DFT results

amorphous SiO2 with 4.1 F per nm², etch step (*O)SiF3 + NF3(g) → *ONF2 + SiF4(g) (NF3 breaking the last Si-O back bond; once the site has reacted with 1 HF), at the Si that starts bonded to F at 1.56, F at 1.57, F at 1.57 and O at 1.61 Å, whose 1.61 Å bond breaks, 1.45 nm² cell | r²SCAN+rVV10 (remark: one edge is a state of the slab's back; one patch of a glass that a learned potential made; one site of one small amorphous model; the surface is metastable, as it has a lower form) | calculated Eg of the thin slab before reaction, surface states included: 6.46 eV | calculated thin-slab bandgap (transition state, surface states included): 0.32 eV | calculated band gap Eg of the thin slab after reaction (surface states included, any gas-phase product removed): 6.01 eV
amorphous Si3N4 slab bearing 4.3 NH2 and 4.3 NH per square nanometer of surface, etch step (*N)2(*NH)Si(OH) + H2O(g) + H2O(g) → (*N)2Si(OH)2···*NH2 + H2O(g) (H2O adding across the Si-N back bond (to *NH), with a second H2O as the proton's relay), reacting Si (pre-reaction bonds Si–O 1.64, Si–N 1.71/1.79/1.86 Å), 1.16 nm² slab cell | HSE06-D3(BJ)//r²SCAN+rVV10 (remark: one patch of a glass that a learned potential made; one site of one small amorphous model; other bonds change too; the surface is metastable, as it has a lower form) | calculated thin-slab bandgap (transition state, surface states included): 4.66 eV